{"compound": "clean C54-TiSi₂(001)", "system": "reaction Hf(NMe2)4 → C8H23HfN4* + H* (by C-H scission; Hf(NMe2)4 = tetrakis(dimethylamido)hafnium) at a full inhibitor layer of 3-hexyne (bound by hexyne → C6H9* + H*; 2.6 per nm²), 1.57 nm² cell", "method": "rev-vdW-DF2//r2SCAN+rVV10", "remark": "not checked against measurements; a product has no bond to the surface, and might desorb; the slab has a lower form", "reaction energy to the adsorbed products, relative to the separated reactants [eV]": 0.78}
{"compound": "gas-phase reaction GaH2Ph → GaH + C6H6", "method": "transition-state theory on CCSD(T)//PBE0-D3(BJ)", "remark": "not checked against measurements", "log10[k∞(200 °C)/s⁻¹]": -15.3, "log10[k∞(300 °C)/s⁻¹]": -10.2, "log10[k∞(400 °C)/s⁻¹]": -6.7}
{"compound": "diamond cubic Si", "space_group": "Fd3̄m, #227", "system": "Ta interstitial, charge 0, spin 1/2, about C3v symmetry, nucleus: Si with 4 Si at 2.32 to 2.48 Å and 1 Ta at 2.46 Å, 2.46 Å from the atom with the most spin, mean of 3 alike", "method": "r2SCAN on HSE06 geometries", "remark": "sensitive to the k-mesh", "net spin within the atom's Voronoi cell [electrons]": 0.023}
{"compound": "gaseous SiH2F2", "method": "PBE0-D3(BJ)", "dipole moment [D]": 1.51, "highest occupied molecular orbital eigenvalue, ε_HOMO [eV]": -9.91, "calculated HOMO–LUMO gap [eV]": 9.74, "vibrational zero-point energy [kJ mol⁻¹]": 59.9, "standard absolute molar entropy, 298 K [J/(mol K)]": 263, "harmonic IR peak position of the most intense band [cm⁻¹]": 974}
{"compound": "gaseous SrMe", "system": "name: methylstrontium", "method": "ωB97M-V//ωB97X-D3(BJ)", "positive-ion energy change on relaxing from the neutral's geometry [eV]": -0.04, "E(anion, optimized) − E(anion, neutral geometry) [eV]": -0.02}
{"compound": "reaction MoFCl₅(g) + e⁻ → MoFCl₄⁻(g) + Cl(g)", "method": "B2GP-PLYP-D3(BJ)//ωB97X-D3(BJ)", "remark": "not checked against measurements", "thermodynamic threshold energy at 0 K [eV]": -2.26}
{"compound": "clean Ru(0001) surface", "system": "reaction [C4H9S]* + Ru(dmpd)2 → dmpd* + [C4H9S]Ru(dmpd) (Ru(dmpd)2 = bis(2,4-dimethylpentadienyl)ruthenium) at a full inhibitor layer of butanethiol (bound by BuSH → C4H9S* + ½ H2; 5.7 per nm²), less one molecule per cell,, 1.57 nm² cell", "method": "rev-vdW-DF2//r2SCAN+rVV10", "remark": "not checked against measurements; from a constrained structure, not a true saddle", "transition-state energy relative to the separated reactants [eV]": 6.07, "activation barrier from the adsorbed state [eV]": 6.65}
{"compound": "F-containing a-SiO₂ after O → 2 F exchange at 0.7 O/nm² (rearranged structure)", "system": "reaction O(surface) + 2 HF(g) → 2 F(surface) + H2O(g), 1.45 nm² cell", "method": "rev-vdW-DF2//r2SCAN+rVV10", "remark": "not checked against measurements; one patch of a glass that a learned potential made", "coverage-averaged reaction energy, 0 → this coverage [eV]": -1.24}
{"compound": "[Ni(H₃SiO₄)₂(H₂O)₄]⁰(aq)", "system": "octahedral, triplet, ligand bound by 1 O and 1 OH, protonated at O ×5 and coordinated O; ligand, in any protonation state: silicate", "method": "ωB97M-V/SMD//B3LYP-D4 with no outer waters", "highest occupied MO energy [eV]": -10.137, "lowest virtual orbital energy ε_L (possibly a diffuse state) [eV]": 0.452, "continuum solvation free energy ΔG_solv [kJ mol⁻¹]": -264.2, "dipole moment [D]": 22.40}
{"compound": "a-In–Ga–Zn–O with cation ratio In:Ga:Zn = 1:1:4", "system": "Zn atom (bonded to 4 O; 3.66 Å from the defect) at an O vacancy holding one H (charge -1; as H on metal; the missing O was bonded to 2 Ga and 1 Zn; nearest metals Ga at 1.8 Å, Zn at 1.9 Å, Ga at 2.7 Å, Ga at 3.1 Å and Ga at 3.4 Å)", "method": "LAK on r2SCAN geometries", "remark": "such values missed their lab check; a learned potential made the glass; it may ionize in a larger cell; metals trap two of the electrons, and in HSE06 such forms are almost never as stable as charge +1", "⁶⁷Zn C_Q [MHz]": 23.1}
{"compound": "hydrogenated amorphous SiCN with 21 atomic percent hydrogen (simulated as Si₄₆N₃₂C₂₆H₂₈)", "system": "one Kr atom, at one cell's lowest site, centred 1.69 Å from the nearest atom of the undisturbed glass, closest contact Kr to H 2.55 Å, at rest", "method": "r2SCAN+rVV10", "remark": "the glass is a bond-switching model; bonds of the glass change; counted from a lower form of the glass", "net Bader charge of the krypton atom [e]": 0.00, "max. glass-atom displacement [Å]": 3.23, "deformation energy of the glass [eV]": 0.01}
{"compound": "Aurivillius-phase Ta₂Bi₂SrO₉", "space_group": "Cmc2₁, #36", "system": "Nb replacing Bi", "method": "r2SCAN with HSE06 band edges + a polaron self-interaction correction", "E_ZPL (hole capture, initial charge +1) [eV]": 3.32, "Franck–Condon relaxation energy on hole trapping by the +1 charge state [eV]": 0.89, "mean phonon energy of the q → q + 1 hole-capture transition with q = +1 [meV]": 69, "Huang–Rhys factor (lower bound) for hole capture in the +1 charge state": 13.0, "ΔE_b (classical, nonradiative hole capture, q = +1) [eV]": 1.65, "luminescence band width at 300 K for capture of a hole by the defect with charge +1 [eV]": 0.63}
{"compound": "reaction AlH(Me-amd)* → Al(Me-amd)* + H* on Al/Sc-terminated Al3Sc(111)", "system": "Me-amd: N,N'-dimethylacetamidinate", "method": "r2SCAN+rVV10//rev-vdW-DF2", "remark": "this method puts whole depositions too far uphill", "reaction energy with each species adsorbed separately [eV]": -0.08}
{"compound": "isolated neutral H–C atom pair", "system": "lowest electronic state found, spin-unrestricted", "method": "scalar-relativistic PBE0", "remark": "unlike r2SCAN's", "N↑ − N↓ at 0.6 Å separation": 1, "N↑ − N↓ at 0.7 Å separation": 1, "N↑ − N↓ at 0.8 Å separation": 1}
{"compound": "reaction 2 Ru(tmm)(CO)3(g) + 3 SiH4(g) → Ru2Si3(s) + 4 C2H2(g) + 6 CO(g) + 8 H2(g)", "system": "tmm: trimethylenemethane", "method": "ωB97M(2) with measured sublimation enthalpies and rev-vdW-DF2's formation energy of the solid", "remark": "the same calculation in ωB97M-V missed its lab check", "ΔH_298K for the reaction [eV]": 8.21}
{"compound": "organosilicate glass (SiCOH) with CH3/Si = 1 (Si₂₂C₂₂O₃₃H₆₆ model)", "system": "reaction Si-O + HBr → Si-Br + H-O of one molecule with one Si-O bond, at one 1.65 Å bond picked for a low product, with the attacked Si bonded to 3 O and 1 C, and the leaving O to 2 Si at an angle of 128° to the bond", "method": "rev-vdW-DF2 on r2SCAN+rVV10 geometries", "remark": "the same calculation in r2SCAN+rVV10 missed its lab check on reaction energies; the glass is a bond-switching model", "reaction energy ΔE referenced to the isolated molecule and the bare glass, negative if favorable [eV]": -0.26}